First-principles data

[RPBE//r²SCAN+rVV10] adatom-bearing Cu(111), reaction Cu* + HI(g) + PMe3(g) → CuI(PMe3)(g) + 0.5 H2(g) at the added Cu atom (originally bonded to 3 Cu), 1.37 nm² cell (remark: not checked against measurements): total reaction energy per atom removed = -1.52 eV
[r²SCAN-D4//PBE0-D3(BJ)] gas-phase reaction GeH4 → GeH2 + H2 (remark: not checked against measurements): enthalpy of reaction at 298 K = 176.1 kJ mol⁻¹
[ωB97M-V//ωB97X-D3(BJ)] anion dissociation (GaCl2(NSi2H6)⁻ → GaCl(NSi2H6) + Cl⁻, gas phase) (remark: not checked against measurements): fragmentation energy at 0 K = 2.39 eV
[transition-state theory on rev-vdW-DF2//r²SCAN+rVV10] clean W(110), (cyclopentadienyl)tris(dimethylamido)hafnium adsorbed on a full inhibitor layer of CF3COOH (bound by CF3COOH → C2OF3* + O* + ½ H2; 3.4 per nm²), 1.48 nm² cell, gas at 10 Pa (remark: not checked against measurements; the adsorbed precursor is ionized, so this holds only at about one per cell; with estimated vibrations): log10 θ_mol,eq (fractional, non-reactive) at 250 °C = -5.1
[DFT (r2SCAN)] asymmetric Σ3 [1-10] tilt boundary with (441) and (225) boundary planes in RhAl with the CsCl structure: largest interstitial void radius, measured to the nearest nucleus = 2.16 Å
[DFT-PBEsol] NiSi (space group Pnma), randomly placed C atoms on Si sites, 12.0 per 100 lattice sites, or 24% of the Si sites (remark: many defects may have changed form on relaxing; not fully relaxed): D_calc = 6.23 g/cm³, ΔV/V0 vs. the defect-free crystal with equal site count (uncertainty ≥ 0.5 percentage points) = -6.6 %
[rev-vdW-DF2] dissociation of MoOI4* into MoI4* and O* on Si-terminated hexagonal MoSi2(10-11) (remark: this method missed its lab check; the saddle has no imaginary mode on a rigid slab; further bonds break past the saddle): activation energy from the adsorbed reactant = 0.28 eV, apparent activation energy relative to the gas-phase reactant = -3.71 eV
[r²SCAN+rVV10 with spin–orbit coupling] an adatom of Ti on free-standing monolayer antimonene (buckled honeycomb) (remark: such values missed their lab check): donor level (+1/0) above Ev = 0.05 eV, donor level (+1/0) below Ec = 1.18 eV, absolute (+1/0) transition level (vacuum level = 0) = -4.75 eV, acceptor level (0/-1) above Ev = 0.92 eV, acceptor level (0/-1) below Ec = 0.32 eV, absolute (0/-1) transition level (vacuum level = 0) = -3.89 eV
[transition-state theory with Eckart tunneling on ωB97M-V//ωB97X-D3(BJ)] gas-phase silylation Nb((CH3)3CN)(N(CH3)2)3 + SiH4 → Nb((CH3)3CN)(N(CH3)2)2(SiH3) + HN(CH3)2 (remark: not checked against measurements): high-pressure-limit log₁₀(reaction efficiency per collision) at 100 °C = -19.7, high-pressure-limit log₁₀(reaction efficiency per collision) at 200 °C = -16.2, high-pressure-limit log₁₀(reaction efficiency per collision) at 300 °C = -13.9, high-pressure-limit log₁₀(reaction efficiency per collision) at 400 °C = -12.2
[ωB97M-V//r²SCAN+rVV10] GaEt3 adsorbed on α-cristobalite SiO2(101) with 4.9 single silanols per nm², coverage 0.61 per nm², intact (remark: the same calculation in r2SCAN+rVV10 missed its lab check): Ead (negative values indicate attraction to the surface) = -1.01 eV
[optB88-vdW//r²SCAN+rVV10] clean (100)-oriented TiN surface, reaction Ru(EtCp)(dmpd) → C14H19Ru* + H* (by C-H scission, on the surface's metal atoms; Ru(EtCp)(dmpd) = (2,4-dimethylpentadienyl)(ethylcyclopentadienyl)ruthenium), 1.16 nm² cell (remark: r2SCAN+rVV10 missed its lab check on barriers; its electronic state is in doubt): Ea from the adsorbed state = 1.71 eV, transition-state energy referenced to the reactants at infinite separation = 0.51 eV
[ωB97M-V/SMD//B3LYP-D4 with 12 explicit outer waters] [Cu(H3SiO4)(OH)(H2O)3] in aqueous solution, square pyramidal, doublet, ligand bound by 1 O, protonated at O ×3; ligand, in any protonation state: silicate: total IAO charge on the outer water molecules = 0.07 e
[DFT (r2SCAN)] Lu4Ru7Ge6 (space group #229), r2SCAN structure: Fermi velocity averaged over the Fermi surface = 2.58 ×10⁵ m/s
[r²SCAN with HSE06 band edges + a hydrogenic model with r²SCAN's band mass] anatase TiO2 (space group I41/amd), Br on O's site (remark: the host's gap is unsure; this method missed its lab check): donor level (+1/0) above Ev = 3.63 eV, donor level (+1/0) below Ec = 0.00 eV
[LAK + defect scattering theory] ZrSi2 (zirconium disilicide) (space group #63), titanium displaced off-center from the silicon lattice site, the 4c Si site whose nearest neighbor is Si at 2.39 Å (remark: not checked against measurements): Δρ0,avg/c in the dilute limit = 22.8 μΩ cm per at.%
[r²SCAN+rVV10] Pd adatom on Ta(110), unreacted with the surface (remark: this method missed its lab check): energy released on adsorbing a free atom from vacuum (positive if exothermic) = 5.46 eV
[r²SCAN+rVV10] hydroxylated bixbyite In2O3(111) surface with 3.4 bridging OH/nm², band of the skeletal bend at Mo bonded to Cl and three O (mixed with the skeletal bend at In bonded to six O; 3 modes per cell) at the reacting site after the step O-H* + MoO2Cl2 → O-MoO2Cl* + HCl, 1.8 nm² cell (remark: not checked against measurements; the product may have lower forms): IR intensity per cell with the field normal to the surface = 8.2 km/mol
[LC-ωPBE-D3(BJ)/SMD//B3LYP-D4] reaction in water with HF and Si(NH2)3(NHSi(OH)3) as reactants and SiF(NH2)3 and Si(OH)3(NH2) as products, undissociated molecules at 1 mol/L in pure water, no explicit solvent (remark: checked against only a few measurements; the continuum hydrates HF too weakly): ΔG_rxn at 25 °C = -79.8 kJ mol⁻¹
[DFT (r2SCAN)] amorphous Ti42C17N41 with one added V atom, relaxed from the largest voids, mean over sites (remark: not checked against measurements; a learned potential made the glass): solution energy referenced to bulk V = -0.80 eV
[r²SCAN-D4//ωB97X-D3(BJ)] gas-phase ion-pair formation e⁻ + SnH2(NCMe) → SnH(NCMe)⁺ + H⁻ + e⁻, NCMe: acetonitrile (remark: not checked against measurements): 0 K thermochemical limit for the reaction = 7.92 eV
[r²SCAN+rVV10] polar orthorhombic (Pca21) HfO2 with Ti on 6.25% of the cation sites, (001) film at +1% biaxial strain, one quasi-random Hf30Ti2O64 cell: mean Z* of Ti = 5.22 e, mean Z* of Hf = 5.23 e, mean Z* of O = -2.61 e
[binary-encounter-Bethe (BEB) theory on Hartree-Fock orbitals with an ωB97M-V threshold] gaseous tBu-dad, name: 1,4-di-tert-butyl-1,4-diazabutadiene (remark: not checked against measurements): position of the maximum in the electron ionisation cross-section = 78 eV
[r²SCAN+rVV10] wurtzite-type AlN with scandium substituted on 33.3% of the cation sites, (0001) film at +2% biaxial strain, one quasi-random Al32Sc16N48 cell (remark: not checked against measurements): lattice parameter a = 3.327 Å, c lattice parameter = 4.855 Å
[r²SCAN+rVV10] SiMe3Cl adsorbed on hydroxylated β-Ga2O3(010), with 5.8 terminal OH and 5.8 bridging OH per nm², coverage 0.73 per nm², intact (remark: not checked against measurements; at best metastable, as a reacted form is lower in r2SCAN+rVV10): Ead (negative values indicate attraction to the surface) = -0.69 eV